We ran r2SCAN on orthorhombic Hf2TiRu4Al (Pmmm) and found that its calculated band gap is 0.00 eV.

When Zn_Sc^× in cubic Sc2RhZn (Fm-3m) (32-site supercell) is calculated with PBEsol, the average DOS within approximately ±0.4 eV of the Fermi level is 0.624 states/eV per atom.

We ran PBEsol on Li substituting for Na in NaNiSO4F (C2/c) (1 in 4) (remark: not the ground state) and found that its substitutional energy is -0.05 eV.

When monoclinic Pb3SnS4 (010) (P2_1/m) (d_slab = 6.2 Å) is calculated with r²SCAN+rVV10, the EA is 3.79 eV.